{"formula": "Ga2PtRu", "sg": "P4/mmm, tetragonal", "xc": "r²SCAN", "nearest neighbours (Ru–Ga) [Å]": 2.59, "nearest neighbours (Pt–Ga) [Å]": 2.68}